1. SiP4SeCl2 (P21/c): DD-r2SCANH with spin-orbit coupling difference between the lowest direct and fundamental band gaps (E_dir − Eg) in DD-r2SCANH 0.00 eV
2. InAgK2P2 (Ibam, no. 72): DD-r2SCANH with spin-orbit coupling difference between the lowest direct and fundamental band gaps (E_dir − Eg) in DD-r2SCANH 0.00 eV
3. Mg5Sn3C2N10 (R-3m, no. 166): DD-r2SCANH with spin-orbit coupling difference between the lowest direct and fundamental band gaps (E_dir − Eg) in DD-r2SCANH 0.02 eV
4. CaMg3C4O12 (R32, no. 155): DD-r2SCANH difference between the lowest direct and fundamental band gaps (E_dir − Eg) in DD-r2SCANH 0.01 eV
5. GaCsTe2 (C2/c, no. 15): DD-r2SCANH with spin-orbit coupling difference between the lowest direct and fundamental band gaps (E_dir − Eg) in DD-r2SCANH 0.34 eV
6. molybdomenite (PbSeO3): DD-r2SCANH with spin-orbit coupling difference between the lowest direct and fundamental band gaps (E_dir − Eg) in DD-r2SCANH 0.00 eV
7. chalcopyrite-type CuPN2: DD-r2SCANH with spin-orbit coupling difference between the lowest direct and fundamental band gaps (E_dir − Eg) in DD-r2SCANH 0.28 eV
8. TaHgLiS4 (I-4, no. 82): DD-r2SCANH with spin-orbit coupling difference between the lowest direct and fundamental band gaps (E_dir − Eg) in DD-r2SCANH 0.35 eV